Simulation summary

alpha-C2SiTi3, Ba_Ti (6-fold site), 1 out of 24
functional: DFT (PBEsol)
lattice parameter a: 3.085 Å
length of lattice vector c: 17.84 Å
average bond length at the dopant site (6 nearest neighbors): 2.456 Å
volumetric strain based on volume per atom: 4.359 %

ordered Cd0.25Zn0.75S in P-4m2, Sb_Zn (site 1 of 2), 1 out of 12
functional: DFT (r2SCAN)
substitutional energy: 3.87 eV

InGa3Se3S in Pm, sheet, 1 layer
functional: HSE06+D3
nearest-neighbor distance averaged over all atoms: 2.435 Å
vertical distance between the top and bottom atoms: 5.074 Å
lattice parameter a: 3.773 Å
cell parameter along the b axis: 6.546 Å

F6Na2Th in P-31m, (11-20) facet, film thickness 5.6 Å
functional: HSE12+SOC
theoretical smallest direct gap: 8.424 eV